{"formula": "SrCaSi", "sg": "P-62m", "xc": "r2SCAN", "absorptive part of the interband relative permittivity at 3 eV": 9.0, "absorptive part of the interband relative permittivity at 5 eV": 3.7}